DFT results

singly positively charged ClV defect in cubic SiC with ¹³C and ²⁹Si abundances of 2.7% and 7%, respectively, at a strain of (0%, 0%, +1%) by VASP (PBE) and PyCCE -> isotropic ¹³C hyperfine coupling constant A$_{iso}$ at C1 36.1 MHz, number of nuclear memories per center 0.942, T$_{2}$* 0.991 µs, T$_{2}$ (Hahn echo) 0.964 ms
negatively charged NV center in diamond at a strain of (+1%, +1%, +1%) and a ¹³C abundance of 2.5% by r²SCAN with core polarisation -> isotropic ¹³C hyperfine coupling constant A$_{iso}$ at C1 141 MHz